Simulation summary

[PBEsol] ScLiSTe (R3̄m): atomic volume = 21.8 A^3/atom
[r²SCAN] PdSi (P4/nmm): density of states within about 0.2 eV of the Fermi energy = 0.228 states/eV per atom, ⟨vF⟩ = 7.445 10⁵ m/s